Sc$_{2}$ZrNiCu$_{2}$Ga$_{3}$ (Amm2) was studied in PBEsol, where its density of states within about 0.4 eV of the Fermi energy equals 0.521 states/eV per atom.
Within optPBE-vdW, YFe$_{2}$C$_{2}$ (I4/mmm) is found to have an enthalpy of formation of -0.31 eV atom⁻¹.